| Formula | Space group | Theory | Remark | Formation energy per atom [eV/atom] |
|---|---|---|---|---|
| BiNbO₄ | P-4m2, no. 115 | DFT (PBEsol) | doubtful: it includes the strain energy of another functional's geometry | -1.93 |
| B₂AsSb | R3m, no. 160 | PBE+D3(BJ) | - | 0.23 |
| TiNiGeV | Pmn21 | DFT (r2SCAN) | - | -0.34 |
| MgZn₂O₃ | Cm, no. 8 | DFT (r2SCAN) | doubtful: it includes the strain energy of another functional's geometry | -2.08 |
| RbCdI₃ | P6₃mc, no. 186 | DFT (PBEsol) | - | -1.09 |
| YNi₂B₂C | I4/mmm, no. 139 | DFT (PBE) | - | -0.55 |
| HfVTe4 | P2/m | DFT (r2SCAN) | doubtful: it includes the strain energy of another functional's geometry | -0.69 |
| SnGe9 | Imm2 | DFT (r2SCAN) | - | 0.02 |